DFT results

compound, system, theory, remark, core-level O 1s binding-energy shift (relative to its element's mean in the defect-free film) [eV]
amorphous InGaZnO4, "O atom (neighbours Ga at 1.92 Å (which has 4 O), Zn at 1.98 Å (5 O), In at 2.23 Å (5 O), In at 2.35 Å (5 O); 2.49 Å from the defect) at interstitial H (charge -1; as H on metal; nearest metals In at 1.9 Å, Ga at 2.0 Å, Zn at 2.6 Å, Ga at 3.1 Å and Zn at 3.4 Å)", HSE06 ΔSCF on r2SCAN geometries, "not checked against measurements; a learned potential made the glass; usually not the lowest form at this charge; without the cell's charged background, about 0.2 eV higher per unit of positive charge", -0.47